Simulation summary

At the r²SCAN+rVV10 level, the reaction [C4H9S]* + MoCl5 → Cl* + [C4H9S]MoCl4* at a full inhibitor layer of butanethiol (bound by BuSH → C4H9S* + ½ H2; 5.6 per nm²) on clean TiN (100) facet (1.78 nm² periodic slab model) (remark: not checked against measurements; from a constrained structure, not a true saddle; the reference layer relaxed to a lower form; the top may be a constrained point on the way into the layer) shows an ETS relative to the separated reactants of 0.89 eV.
At the dielectric-dependent range-separated hybrid r²SCAN level, single W vacancy in a freestanding 2H-WS2 monolayer (remark: such values missed their lab check) shows a (−/2−) level relative to the valence band maximum of 2.61 eV, a (−/2−) level's depth below the conduction band minimum of 0.32 eV and an ε(-1/-2) − E_vac of -3.82 eV.
At the ωB97M-V//ωB97X-D3(BJ) level, the gas-phase dissociation ZnH(NHtBu)⁺ → ZnH⁺ + NHtBu (remark: not checked against measurements) shows a dissociation energy at 0 K of 3.34 eV.
At the ωB97X-D3(BJ) level, the gas-phase protolysis Ir(acac)(CO)2 + HCOOH → Ir(HCOO)(CO)2 + Hacac (Hacac: acetylacetone (enol), acac: acetylacetonate) shows a d(Ir-O) for the reacting bond of reactant 1 of 2.04 Å, a Mayer bond order (MBO) of the reactive Ir–O bond in the first reactant of 0.94, a Hirshfeld stockholder charge of the first reactant's iridium atom of 0.09 e, a H–O interatomic distance for the bond undergoing reaction in the second reactant of 0.97 Å and a Mayer bond order in reactant 2 of the H–O bond involved in the reaction of 0.95.
According to HSE06 ΔSCF on r²SCAN geometries, an O atom (neighbours Ga at 1.94 Å (which has 5 O), Zn at 1.98 Å (4 O), In at 2.29 Å (5 O), In at 2.33 Å (5 O); 2.51 Å from the defect) at an O vacancy holding one H (charge +1; as H on metal; the missing O was bonded to 1 In, 1 Ga and 1 Zn; nearest metals Ga at 1.7 Å, Zn at 2.1 Å, In at 2.1 Å, In at 3.6 Å and In at 3.8 Å) in amorphous multicomponent oxide with In, Ga and Zn cations in a mole ratio of 2:1:1 (remark: not checked against measurements; a learned potential made the glass; without the cell's charged background, about 0.2 eV higher per unit of positive charge) has an O 1s core-level binding energy shift relative to the O average in the defect-free film of -0.08 eV.
According to ωB97M-V//r²SCAN+rVV10, the reaction O-H* + Mo(cht)(CO)3 → O-Mo(CO)3(cht·H)* (Mo(cht)(CO)3 = tricarbonyl(cycloheptatriene)molybdenum) at a full inhibitor layer of (dimethylamino)trimethylsilane (bound by SiMe3(NMe2) + H* → SiC3H9* + C2H7N; 2.8 per nm²), less one molecule per cell, on amorphous SiO2 surface bearing 4.1 OH groups per nm² (1.45 nm² periodic slab model) (remark: not checked against measurements; one patch of a glass that a learned potential made; the slab has a lower form) has an energy of the adsorbed products relative to the separated reactants of -0.46 eV.
According to PBEsol + Boltzmann transport, CsCl-type OsAl(110) under a thin melt-quenched Al2O3 layer (layer of 49 atoms per nm², mean of 2 samples, 102 Å² surface cell) (remark: the same calculation in r2SCAN missed its lab check on pure metals; a learned potential made the layer; the bare face reconstructs in this cell) has a non-specularity 1 − p of electron scattering (0 if specular) of 0.765, a surface-scattering contribution to the resistivity–thickness product per surface, thick-film limit, averaged over current directions of 8.30 μΩ cm nm, a surface-scattering contribution to the resistivity–thickness product per surface, thick-film limit, current along [001] of 4.44 μΩ cm nm and a surface-scattering contribution to the resistivity–thickness product per surface, thick-film limit, current along [1-10] of 12.19 μΩ cm nm.
According to ωB97M-V//ωB97X-D3(BJ), the gas-phase dissociative ionization e⁻ + AsO(OH)2 → AsO(OH)⁺ + OH + 2 e⁻ (remark: not checked against measurements) has an Eth (thermochemical, 0 K) of 11.98 eV.
According to ωB97X-D3(BJ), the O-atom transfer MoO3(g) + CO(g) → MoO2(g) + CO2(g) has a d(Mo-O) for the reacting bond of reactant 1 of 1.69 Å, a Mayer bond order (MBO) of the reactive Mo–O bond in the first reactant of 1.84 and a Hirshfeld stockholder charge of the first reactant's molybdenum atom of 1.13 e.
At the r²SCAN+rVV10 level, the etch step (*Si)SiH2F + HF(g) + H2O(g) → *SiH + H2O(g) + SiH2F2(g) (HF breaking the last Si-Si back bond, with H2O as the proton's relay) on Si(111) with a monolayer of H (one on each outermost Si atom) (lateral cell size: 1.15 nm²) (remark: not checked against measurements) shows an energy change on co-adsorbing the two unreacted molecules (negative means bound) of -0.84 eV, a ΣE(isolated products) − ΣE(isolated reactants) of -1.30 eV, a reaction energy before product desorption (relative to isolated reactants) of -1.68 eV and a desorption energy E_des of both gas-phase products of 0.38 eV.
At the detailed balance with unit sticking on rev-vdW-DF2 level, HI adspecies on the Si-terminated (011) surface of IrSi (cell axes b < a < c) (remark: this method missed its lab check on binding energies; some starts fell apart, so it may be short-lived) shows a log10 k_des (s⁻¹) at 200 °C of 10.6, a log10 k_des (s⁻¹) at 300 °C of 11.2 and a log10 k_des (s⁻¹) at 400 °C of 11.7.
According to transition-state theory on r²SCAN+rVV10, the reaction ethanedithiol → HS* + C2H4* + HS* (in which further bonds part too; ethanedithiol = 1,2-ethanedithiol) on clean Cu(111) (10 Pa gas pressure, 0.88 nm² cell) (remark: this method missed its lab check on sticking probabilities; with estimated vibrations) has a log10(ν / s⁻¹) of the reaction out of the adsorbed state at 250 °C of 13.5 and a decadic logarithm of the rate coefficient in s⁻¹ for reaction out of the adsorbed state at 250 °C of 8.2.
According to LAK, TaNi2Te2 (Pnma) (r2SCAN structure, axes b < a < c) (remark: without dispersion, so weakly bound layers or chains may lie too far apart) has an average carrier speed at the Fermi level of 3.94 ×10⁵ m/s.
According to DFT (LDA), 6.25 cat.% Y-doped tetragonal HfO2 (P42/nmc) with 1.56% compensating plus 3.12% uncompensated vacancies on the O sites (relaxed lattice parameters and positions (zero stress), one Hf30Y2O61 SQS, no configurational averaging) (remark: the same calculation in r2SCAN+rVV10 missed its lab check; an electronic state is unsure) has an E − E_Pca2_1 of 10.6 meV per formula unit.
At the transition-state theory on r²SCAN-D4//PBE0-D3(BJ) level, the gas-phase reaction SnCl4 + H2O → SnCl3(OH) + HCl (remark: not checked against measurements; the saddle lies below the separated products; the barrier from the reactants' complex may be much higher) shows a log10 of the pseudo-first-order rate coefficient (s⁻¹) at 200 °C under 100 Pa of the co-reactant of -1.8, a log10 of the pseudo-first-order rate coefficient (s⁻¹) at 300 °C under 100 Pa of the co-reactant of -0.9 and a log10 of the pseudo-first-order rate coefficient (s⁻¹) at 400 °C under 100 Pa of the co-reactant of -0.2.
According to ωB97M-V//PBE0-D3(BJ), the gas-phase reaction ZnH(OSiMe3) → ZnH + OSiMe3 (remark: not checked against measurements; unsure, as CCSD(T) disagrees) has a bond dissociation energy at 298 K (as an enthalpy) of 445.9 kJ mol⁻¹, a ΔrG (298 K, 1 bar) of 402 kJ mol⁻¹, a ΔrG (500 K, 1 bar) of 370 kJ mol⁻¹ and a ΔrG (700 K, 1 bar) of 339 kJ mol⁻¹.
According to r²SCAN+rVV10//rev-vdW-DF2, the reaction ring-C6* → chain-C6* on Ni/Si-terminated NiSi(111) (chain-C6: a chain of bare carbon atoms, ring-C6: a ring of bare carbon atoms) (remark: not checked against measurements; the surface itself rearranges) has an energy of reaction with all species adsorbed separately of 0.64 eV.
According to r²SCAN-D4//PBE0-D3(BJ), the gas-phase reaction Fe(nacnac)2 → Fe(nacnac) + nacnac (nacnac: N,N'-dimethyl-2,4-pentanediiminato) (remark: not checked against measurements; a ground state's spin is unsure) has a bond dissociation energy at 298 K (as an enthalpy) of 442.9 kJ mol⁻¹.
According to scalar-relativistic LDA, the Sn + La system (two neutral atoms in free space) (lowest electronic state obtained, classical binary collision, repulsive part of the potential only, energy in the centre-of-mass frame) (remark: not checked against measurements) has a momentum transfer cross-section σmt at a collision energy of 100 eV of 5.97 Å², a momentum transfer cross-section σmt at a collision energy of 300 eV of 3.73 Å², a momentum transfer cross-section σmt at a collision energy of 1000 eV of 2.09 Å² and a momentum transfer cross-section σmt at a collision energy of 3000 eV of 1.12 Å².
At the r²SCAN+rVV10 level, an unsupported (111) nanosheet comprising 5 cationic layers of orthorhombic Pca21-Hf0.5Zr0.5O2 (polar axis c, Hf and Zr in alternate planes, at -3% biaxial strain, with 1 × (OH⁻ added on the positive face and H⁺ added on the negative face) per 43 Å² cell) (remark: not checked against measurements) shows a relaxation of the metal-layer spacing d_1,2 compared with the bulk crystal (first layer on the positive side of the polarization) of 0.1 %, a relaxation of the metal-layer spacing d_2,3 compared with the bulk crystal (first layer on the positive side of the polarization) of -0.3 %, a relaxation of the metal-layer spacing d_3,4 compared with the bulk crystal (first layer on the positive side of the polarization) of 0.1 % and a relaxation of the metal-layer spacing d_4,5 compared with the bulk crystal (first layer on the positive side of the polarization) of -0.1 %.
At the LAK on r²SCAN geometries level, a Zn atom (neighbours O at 1.87, 1.88 and 1.94 Å; nearest metal Ga at 2.68 Å; 2.35 Å from the defect) at an O vacancy (charge +1; the missing O was bonded to 1 In, 1 Ga and 1 Zn; nearest metals Ga at 1.6 Å, Zn at 2.4 Å, In at 3.3 Å, Zn at 3.3 Å and Zn at 3.4 Å) in amorphous InGaZnO4 with a low mass density of 5.24 g cm⁻³ (remark: a learned potential made the glass; this form is never the stable one in HSE06) shows a s contribution to the local spin moment in the PAW sphere of 0.000 electrons, a p component of the local spin magnetization in the PAW sphere of 0.008 electrons and a d-orbital spin population in the atom's PAW sphere of 0.013 electrons.
According to DFT (LDA), Ruddlesden-Popper Sr3Ti2O7 with Ti-site Zr substitution (x = 1/2 per formula unit) (stress-free, space group C2, the ideal Ruddlesden-Popper cell's axes a ≤ b, single domain at 0 K and fixed strain) (remark: the same calculation in r2SCAN+rVV10 missed its lab check; the cell is polar, so this may be a frozen ferroelectric's response; its symmetry isn't settled) has a b-axis relative permittivity between −1 and +1 MV/cm of 99.8, a P_ind along b at 1 MV/cm of 8.75 μC/cm2 and a stored energy density U under an electric field of 1 MV/cm along b of 3.86 J/cm³.
At the PBE0-D3(BJ) level, gaseous InCl2(OAc) shows a μ of 3.50 D, an E_HOMO of -9.13 eV, a calculated H-L gap of 7.02 eV, an E_ZPE of 141.1 kJ mol⁻¹, an absolute entropy at 298 K (standard state) of 415 J/(mol K) and a harmonic vibrational frequency of the most intense IR band of 1520 1/cm.
At the B3LYP-D4/C-PCM level, the fifth intermediate in the aqueous cleavage of the Si-N bond of Si(NHSiH3)2F-NHSiH3 (a cluster model of silicon nitride) by water (helped by H3PO4) (3 further explicit waters, etchant at 1 mol/L, associative path; at this point: adduct) shows a r(Si–N_leaving) of 1.979 Å.
At the harmonic transition-state theory on r²SCAN+rVV10//rev-vdW-DF2 level, the reaction Si(CH3)(OH)* → CH3* + SiOH* on Mo(110) (remark: the same calculation in rev-vdW-DF2 missed its lab check on barriers) shows a lg(k_fwd/s⁻¹) at 200 °C of 7.1, a lg(k_fwd/s⁻¹) at 300 °C of 8.2, a lg(k_fwd/s⁻¹) at 400 °C of 8.9 and a lg(k_rev/s⁻¹) at 300 °C, site-normalised, unit coverages of 2.7.
According to r²SCAN-D4//ωB97X-D3(BJ), the gas-phase dissociation SiMe3F → SiMe2F + CH3 (remark: not checked against measurements) has a dissociation energy at 0 K of 3.74 eV.
According to hybrid DFT (HSE06), O-deficient Mg-doped monoclinic Hf0.5Zr0.5O2 (P21/c), 3.12% of cations replaced by Mg, 1.56% of O sites vacant to balance the dopant and 3.12% more vacant and uncompensated (relaxed lattice parameters and positions (zero stress), one Zr16Hf15MgO61 SQS, no configurational averaging) (remark: not checked against measurements) has a one third of the trace of the static dielectric tensor at fixed strain of 18.2, a direction-averaged optical permittivity of 4.69, a smallest eigenvalue of the static εr tensor at zero strain change of 15.3, a median principal value of the static relative permittivity tensor, constant strain of 18.7 and a highest principal static k value at fixed strain of 20.4.
According to rev-vdW-DF2, one Ge dopant at a first-layer Pt lattice site of the Pt(111) slab has a Δz of Ge from the topmost clean-surface atoms (positive outward) of -0.04 Å, a Ge displacement from the ideal lattice site of 0.04 Å, a shortest Ge–Pt distance of 2.74 Å, a Bader charge on Ge of 0.64 e and a maximum host-atom displacement of 0.04 Å.
According to r²SCAN + Boltzmann transport with electron-phonon scattering, LuAu2In (Fm-3m) (remark: this method missed its lab check on Hall coefficients for a constant mean free path; may not be converged; the phonons aren't converged) has an ordinary RH at 295 K (low-field limit, negative if electron-like) of 0.133 ×10⁻¹⁰ m³/C and a phonon-limited μH(295 K) of 0.77 cm2/V·s.
At the PBEsol on r²SCAN geometries level, borosilicate glass (4 B : 15 Si) with a single Ru interstitial (charge q = +3, EF − E_VBM = Eg/2, mean of the per-cell minimum-energy sites) (remark: not checked against measurements; the glass is a bond-switching model) shows an incorporation energy with respect to bulk Ru of 11.14 eV and an E_sol (ref. free Ru atom) of 3.37 eV.
At the DD-PBE0 level, the O-site F dopant in amorphous InGaZnO (In/Ga/Zn = 2/2/1) (site-averaged) (remark: a learned potential made the glass; not checked against measurements; some sites trap no further electrons; some of its traps are shallow in r2SCAN, and may ionise in a larger cell) shows a (+/−) level's depth below the conduction band minimum of -0.29 eV.
According to HSE06 ΔSCF on r²SCAN geometries, an O atom (neighbours Ga at 1.81 Å (which has 4 O), Ga at 1.97 Å (5 O), In at 2.10 Å (5 O); 2.43 Å from the defect) at interstitial H (charge -1; as H on metal; nearest metals Ga at 1.5 Å, Ga at 2.5 Å, In at 2.5 Å, Ga at 3.0 Å and Ga at 3.2 Å) in amorphous In-Ga oxide (In:Ga = 1:5) (remark: not checked against measurements; a learned potential made the glass; usually not the lowest form at this charge; includes a lasting rearrangement of the glass; without the cell's charged background, about 0.2 eV higher per unit of positive charge) has an O 1s core-level binding energy shift relative to the O average in the defect-free film of -0.66 eV.